## bismuth selenide (Bi2Se3), two-dimensional structure, at an in-plane biaxial strain of +1%
PBEsol results
electron affinity (EA): 5.4 eV

## LaCu2InO4 [C2/m], (010) surface, 9.1 Å film
PBE results
electron affinity (EA): 2.8 eV